Calculated properties

1. MnGeO3 [C2/c], (001) surface, 10.3 Å film: r²SCAN (remark: not the ground state) ionisation energy 4.90 eV
2. NbRbS3(010) [No. 36], 6.1 Å thin film: GGA-PBEsol ionisation energy 4.66 eV
3. Ba2SnBi2 [Cmc21], (100) surface, 4.7 Å film: r²SCAN ionisation energy 3.82 eV
4. Pt3SSe3Te2(010) [No. 8], 3.9 Å thin film: HSE (remark: doubtful: this k-mesh is coarse for a metal) ionisation energy 5.31 eV
5. Bi2Ca2Cd(100) [No. 36], 4.7 Å thin film: DFT-LDA ionisation energy 4.67 eV
6. hexagonal H3O3Y(0001) [No. 176], 3.5 Å thin film: vdW-DF-cx ionisation energy 5.92 eV
7. Cs2F6KNi(110) [No. 225], 6.3 Å thin film: r²SCAN ionisation energy 5.46 eV
8. BrCs, film, in (10-10) orientation,, around 13 angstroms thick, outermost cesium swapped out for thallium: DFT-LDA ionisation energy 5.87 eV
9. FrRb2Br3 [P-3m1], (10-10) surface, 4.3 Å film: GGA-PBEsol ionisation energy 5.14 eV
10. ordered Hg0.5Zn0.5S, film, in (110) orientation,, approximately 8 Å thick, indexed in the ordered unit cell, with Te on the outermost S sites: vdW-DF2 ionisation energy 5.61 eV
11. Cl5Cs2IrO(001) [No. 63], 4.3 Å thin film: r²SCAN ionisation energy 6.43 eV
12. ordered Cs0.8K0.2H, film, in (11-20) orientation,, thickness: approx. 9 Å, indexing: ordered cell: HSEsol ionisation energy 3.56 eV
13. ordered AlP0.4Sb0.6(11-20) [No. 160], 8.3 Å thin film: HSE03 ionisation energy 5.40 eV
14. Ca2Cl5Rb(100) [No. 71], 10.5 Å thin film: HSE ionisation energy 7.13 eV
15. CdCu2GeS3Te(010) [No. 8], 4.0 Å thin film: HISS+SOC ionisation energy 6.46 eV
16. Al2BaTe4(100) [No. 125], 12.7 Å thin film: HISS ionisation energy 6.26 eV